## EuPtH₃ (Pm-3m)
DFT (r2SCAN) results
remark: the magnetic order is undecided
largest atomic moment: 6.74 μB
magnetisation: 1.49 T
size of the spin polarisation at Fermi level: 23 %
lead of parallel spins over the best other order: 1 meV per magnetic atom

## c-Na₃SbS₄
DFT (r2SCAN) results
energy of formation: -0.94 eV/atom